Calculated properties

gas-phase dissociation InCl3(thf) → InCl2(thf) + Cl, thf: tetrahydrofuran / ωB97M-V//ωB97X-D3(BJ) (remark: not checked against measurements) / bond dissociation energy at 0 K: 4.01 eV
gas-phase dissociation C6H6 → Ph + H, parent molecule: benzene / r²SCAN-D4//ωB97X-D3(BJ) (remark: not checked against measurements) / bond dissociation energy at 0 K: 4.56 eV
gas-phase dissociation IrMe(CO)4 → IrMe(CO)3 + CO / PBE0-D3(BJ)//ωB97X-D3(BJ) (remark: not checked against measurements) / bond dissociation energy at 0 K: 1.05 eV
gas-phase dissociation isoprene → CH2CHCCH2 + CH3, parent molecule: 2-methyl-1,3-butadiene / PBE0-D3(BJ)//ωB97X-D3(BJ) (remark: not checked against measurements) / bond dissociation energy at 0 K: 3.70 eV
unimolecular gas-phase decomposition of GeH3(NH2) to GeH3 + NH2 / r²SCAN-D4//ωB97X-D3(BJ) (remark: not checked against measurements) / bond dissociation energy at 0 K: 3.31 eV
gas-phase dissociation Ni(PMe3) → Ni + PMe3 / ωB97M-V//ωB97X-D3(BJ) (remark: not checked against measurements; unsure, as CCSD(T) disagrees; the double hybrid and the other functionals disagree; a ground state's spin is unsure) / bond dissociation energy at 0 K: 1.08 eV
gas-phase dissociation nPr → C2H4 + CH3, parent molecule: propyl radical / CCSD(T)//ωB97X-D3(BJ) (remark: not checked against measurements) / bond dissociation energy at 0 K: 0.94 eV
the gas-phase dissociation CuCp(NMe3) → CuCp + NMe3 / PBE0-D3(BJ)//ωB97X-D3(BJ) (remark: not checked against measurements) / bond dissociation energy at 0 K: 1.54 eV
gas-phase dissociation RuCpH(CO) → RuH(CO) + Cp / PBE0-D3(BJ)//ωB97X-D3(BJ) (remark: not checked against measurements) / bond dissociation energy at 0 K: 3.65 eV
gas-phase dissociation GeMe3Br → GeMe2Br + CH3 / ωB97M-V//ωB97X-D3(BJ) (remark: not checked against measurements) / bond dissociation energy at 0 K: 3.38 eV
the gas-phase dissociation TaBr4 → TaBr3 + Br / PBE0-D3(BJ)//ωB97X-D3(BJ) (remark: not checked against measurements; a ground state's spin is unsure) / bond dissociation energy at 0 K: 3.84 eV
gas-phase dissociation GeF4(NMe3) → GeF3(NMe3) + F / r²SCAN-D4//ωB97X-D3(BJ) (remark: not checked against measurements) / bond dissociation energy at 0 K: 5.18 eV
gas-phase dissociation NHiPr → MeCH=NH + CH3, parent molecule: isopropylaminyl radical / r²SCAN-D4//ωB97X-D3(BJ) (remark: not checked against measurements) / bond dissociation energy at 0 K: 0.71 eV
the gas-phase dissociation Mg(NH2)(NEt2) → Mg(NH2) + NEt2 / B2GP-PLYP-D3(BJ)//ωB97X-D3(BJ) (remark: not checked against measurements) / bond dissociation energy at 0 K: 3.04 eV
gas-phase dissociation Co(OMe) → Co + OCH3 / CCSD(T)//ωB97X-D3(BJ) (remark: not checked against measurements; a ground state's spin is unsure) / bond dissociation energy at 0 K: 3.22 eV
the gas-phase dissociation InH2Ph → InHPh + H / r²SCAN-D4//ωB97X-D3(BJ) (remark: not checked against measurements) / bond dissociation energy at 0 K: 2.93 eV
the gas-phase dissociation HCOCl → HCO + Cl / CCSD(T)//ωB97X-D3(BJ) (remark: not checked against measurements) / bond dissociation energy at 0 K: 3.48 eV
gas-phase dissociation InCl2(OEt) → InCl2 + OEt / B2GP-PLYP-D3(BJ)//ωB97X-D3(BJ) (remark: not checked against measurements; a structure keeps a stray imaginary mode) / bond dissociation energy at 0 K: 2.92 eV
the gas-phase dissociation GaMe2I → GaMe2 + I / B2GP-PLYP-D3(BJ)//ωB97X-D3(BJ) (remark: not checked against measurements) / bond dissociation energy at 0 K: 3.47 eV
gas-phase dissociation GeCl2(py) → GeCl2 + pyridine, py: pyridine / B2GP-PLYP-D3(BJ)//ωB97X-D3(BJ) (remark: not checked against measurements) / bond dissociation energy at 0 K: 1.06 eV
unimolecular gas-phase decomposition of TaCl5(AsH3) to TaCl5 + AsH3 / r²SCAN-D4//ωB97X-D3(BJ) (remark: not checked against measurements) / bond dissociation energy at 0 K: 0.42 eV
the gas-phase dissociation LaF2 → LaF + F / r²SCAN-D4//ωB97X-D3(BJ) (remark: not checked against measurements) / bond dissociation energy at 0 K: 6.62 eV
the gas-phase dissociation Ta(NtBu) → Ta + NtBu / CCSD(T)//ωB97X-D3(BJ) (remark: not checked against measurements; an atom's spin-orbit lowering may be too small) / bond dissociation energy at 0 K: 5.91 eV
the gas-phase dissociation OMCTS → C8H23O4Si4 (SMILES [CH2][Si]1(C)O[Si](C)(C)O[Si](C)(C)O[Si](C)(C)O1) + H, parent molecule: octamethylcyclotetrasiloxane / B2GP-PLYP-D3(BJ)//ωB97X-D3(BJ) (remark: not checked against measurements) / bond dissociation energy at 0 K: 4.25 eV
gas-phase bond fission of RhOCl2 yielding RhOCl + Cl / PBE0-D3(BJ)//ωB97X-D3(BJ) (remark: not checked against measurements) / bond dissociation energy at 0 K: 2.87 eV
gas-phase bond fission of CFClBr2 yielding CFBr2 + Cl / r²SCAN-D4//ωB97X-D3(BJ) (remark: not checked against measurements) / bond dissociation energy at 0 K: 3.02 eV
the gas-phase dissociation MoF4(OH) → MoF3(OH) + F / B2GP-PLYP-D3(BJ)//ωB97X-D3(BJ) (remark: not checked against measurements) / bond dissociation energy at 0 K: 4.33 eV
unimolecular gas-phase decomposition of Mo(CO)4(PF3) to Mo(CO)3(PF3) + CO / r²SCAN-D4//ωB97X-D3(BJ) (remark: not checked against measurements) / bond dissociation energy at 0 K: 1.78 eV
gas-phase bond fission of POI2 yielding POI + I / CCSD(T)//ωB97X-D3(BJ) (remark: not checked against measurements) / bond dissociation energy at 0 K: 0.50 eV
the gas-phase dissociation Cu(vtms) → Cu + SiMe3(vinyl), vtms: vinyltrimethylsilane / PBE0-D3(BJ)//ωB97X-D3(BJ) (remark: not checked against measurements) / bond dissociation energy at 0 K: 0.40 eV
gas-phase dissociation Mo(CO)5(CNMe) → Mo(CO)5 + CNMe, CNMe: methyl isocyanide / PBE0-D3(BJ)//ωB97X-D3(BJ) (remark: not checked against measurements) / bond dissociation energy at 0 K: 1.93 eV
gas-phase dissociation SeEtCl → SeEt + Cl / r²SCAN-D4//ωB97X-D3(BJ) (remark: not checked against measurements) / bond dissociation energy at 0 K: 2.70 eV